Simulation summary

1. RhPtAl₂ [P4/mmm]: hybrid DFT (HSE06) bulk modulus 212 GPa
2. HfRh4Zn2Ga [P4/mmm]: PET-MAD-S 1.6 (machine-learned potential) bulk modulus 179 GPa
3. BaSr₂GaO [P4/mmm]: DFT-PBEsol bulk modulus 41 GPa
4. Zn2SnGeN4 [I-4]: PET-OMat-S+D3(BJ) (machine-learned potential) bulk modulus 152 GPa
5. Ag2Zn3 [P-3m1]: PET-MAD-S 1.6 (machine-learned potential) bulk modulus 80 GPa
6. Co₄ZrTaSi₄ [Cmmm]: hybrid DFT (HSE06) bulk modulus 224 GPa
7. ZnInGaTe2Se2 [C2]: MACE-MPA-0 (machine-learned potential) bulk modulus 32 GPa
8. TiNi5 [Cmmm]: MEAM (force field) bulk modulus 164 GPa